Calculated properties

- bcc Li(100)/tetragonal Nb4N5(001) stack: r2SCAN+rVV10 W_sep 2.10 J m⁻², minimum interfacial distance 1.92 angstrom, junction contact potential 0.0120 eV
- Fm-3m AcH2(111) on P63/mmc Nb4AlC3(0001): r2SCAN+rVV10 W_sep 2.19 J m⁻², minimum interfacial distance 1.99 angstrom, junction contact potential -2.25 eV
- I4/mmm Ba2SnO4(001) on P4/nmm BiOF(001): r2SCAN+rVV10 W_sep 0.478 J m⁻², minimum interfacial distance 2.72 angstrom, interface dipole barrier -0.446 eV
- CsCl-type LiTl(100)/cubic TaN(100) stack: r2SCAN+rVV10 W_sep 1.16 J m⁻², minimum interfacial distance 2.00 angstrom, junction contact potential -0.579 eV
- tetragonal TmOI(001)/tetragonal CuGaS2(110) stack: r2SCAN+rVV10 W_sep 0.232 J m⁻², minimum interfacial distance 3.66 angstrom, interface dipole barrier -0.187 eV
- cubic ScPtSb(110)/monoclinic As2Se3(010) stack: r2SCAN+rVV10 W_sep 0.969 J m⁻², minimum interfacial distance 2.57 angstrom, interface dipole barrier -0.420 eV
- rhombohedral CuAlO2(11-20)/thortveitite-type In2Si2O7(110) stack: r2SCAN+rVV10 W_sep 1.11 J m⁻², minimum interfacial distance 1.86 angstrom, interface dipole barrier -0.374 eV
- cubic Sc4C3(100)/orthorhombic Ag2BaSnSe4(001) stack: r2SCAN+rVV10 W_sep 1.88 J m⁻², minimum interfacial distance 2.24 angstrom, interface dipole barrier -0.761 eV
- I41/amd Sn(100) on P63/mmc Mg(10-11): r2SCAN+rVV10 W_sep 1.32 J m⁻², minimum interfacial distance 2.98 angstrom, junction contact potential 0.215 eV
- I-42d AgGaS2(101) on F-43m GaAs(100), fit 2: r2SCAN+rVV10 W_sep 0.845 J m⁻², minimum interfacial distance 2.27 angstrom, interface dipole barrier 0.200 eV
- fcc Au(111)/1:2 ordered perovskite Ba3MgNb2O9(0001) stack: r2SCAN+rVV10 (remark: this method failed a lab check: work of separation) W_sep 0.854 J m⁻²
- L12 ScRh3(111)/C15 LuIr2(111) stack: r2SCAN+rVV10 W_sep 4.55 J m⁻², minimum interfacial distance 2.59 angstrom, junction contact potential -1.16 eV
- γ′-Cu3Al(001)/hexagonal LaGa2(0001) stack: r2SCAN+rVV10 W_sep 2.51 J m⁻², minimum interfacial distance 2.43 angstrom, junction contact potential 0.479 eV
- trigonal Ag2F(01-11)/MAX-phase Ti2AlN(0001) stack: r2SCAN+rVV10 W_sep 3.89 J m⁻², minimum interfacial distance 2.05 angstrom, junction contact potential -0.157 eV
- InSe(0001) [P6_3/mmc]/rhombohedral NaInSe2(10-11) stack, fit 2: r2SCAN+rVV10 W_sep 0.225 J m⁻², minimum interfacial distance 2.96 angstrom, interface dipole barrier 0.221 eV
- fcc Pt(100)/orthorhombic ZrGe2(010) stack, fit 3: r2SCAN+rVV10 W_sep 4.52 J m⁻², minimum interfacial distance 2.48 angstrom, junction contact potential 2.11 eV
- hexagonal Li3As(0001)/cubic GaP(110) stack: r2SCAN+rVV10 W_sep 0.627 J m⁻², minimum interfacial distance 2.31 angstrom, interface dipole barrier -1.86 eV
- Fddd TiSi2(010) on Pnna SnWO4(010): r2SCAN+rVV10 (remark: this method failed a lab check: work of separation) W_sep 1.12 J m⁻²
- L12 ScRh3(100)/fcc Au(100) stack: r2SCAN+rVV10 W_sep 3.67 J m⁻², minimum interfacial distance 2.73 angstrom, junction contact potential -0.669 eV
- orthorhombic Pd3B(010)/orthorhombic Sr2Sn(100) stack: r2SCAN+rVV10 (remark: this method failed a lab check: work of separation) W_sep 2.29 J m⁻²
- orthorhombic NdRhO3(011)/TiO2(100) [P4_2/mnm] stack: r2SCAN+rVV10 W_sep 1.43 J m⁻², minimum interfacial distance 1.75 angstrom, interface dipole barrier -0.499 eV
- K(110) on ZrO2(111) (baddeleyite structure): r2SCAN+rVV10 (remark: this method failed a lab check: a work of adhesion's change between two substrates) W_sep 0.390 J m⁻², effective work of adhesion min(W_sep, 2γ_metal) 0.265 J m⁻², angle of contact 0 deg
- 6H SiC(10-10) on Pbam PbZrO3(011): r2SCAN+rVV10 W_sep 2.55 J m⁻², minimum interfacial distance 1.62 angstrom, interface dipole barrier 1.02 eV
- cubic InP(111)B/antifluorite Li2O(111) stack: r2SCAN+rVV10 W_sep 0.757 J m⁻², minimum interfacial distance 2.19 angstrom, interface dipole barrier 2.88 eV
- tetragonal PaAs2(001)/cubic GaP(100) stack: r2SCAN+rVV10 (remark: this method failed a lab check: work of separation) W_sep 1.38 J m⁻²
- monoclinic ZnV2O6(001)/fluorite CaF2(111) stack, fit 2: r2SCAN+rVV10 W_sep 0.721 J m⁻², minimum interfacial distance 2.07 angstrom, interface dipole barrier 0.747 eV
- tetragonal NaMgAs(001)/tetragonal LaOCl(001) stack: r2SCAN+rVV10 W_sep 0.231 J m⁻², minimum interfacial distance 2.85 angstrom, interface dipole barrier -0.120 eV
- tetragonal InGaP2(100) [zincblende (110)]/tetragonal Bi2OS2(001) stack, fit 2: r2SCAN+rVV10 W_sep 0.581 J m⁻², minimum interfacial distance 2.73 angstrom, interface dipole barrier 0.375 eV
- orthorhombic TiSi(001)/hexagonal Mg(0001) stack: r2SCAN+rVV10 W_sep 1.71 J m⁻², minimum interfacial distance 2.64 angstrom, junction contact potential 0.0736 eV
- P63/mmc Pt2B(0001) on Cmc21 Si2N2O(010): r2SCAN+rVV10 (remark: this method failed a lab check: work of separation) W_sep 2.46 J m⁻²
- fcc Pd(111)/β-W(111) stack: r2SCAN+rVV10 W_sep 5.50 J m⁻², minimum interfacial distance 2.53 angstrom, junction contact potential 0.893 eV
- hexagonal NbSe2(0001)/monoclinic ZrO2(110) stack: r2SCAN+rVV10 (remark: this method failed a lab check: work of separation) W_sep 0.450 J m⁻²